First-principles data

Formula & Space group & Method & Unscreened Drude plasma frequency ħω_p [eV] & Smallest eigenvalue of the unscreened plasma frequency tensor [eV] & Lowest volume plasmon energy E$_{p}$ [eV] & Plasmonic quality factor −ε$_{1}$/ε$_{2}$ at 633 nm & Solar-weighted absorptance of an optically thick sample [%] & Visible light transmission (VLT) through a 10 nm film [%] \\
\hline
YGaAl$_{4}$ & #71 & r2SCAN & 6.12 & 5.71 & 14.61 & 0.50 & 26 & 11 \\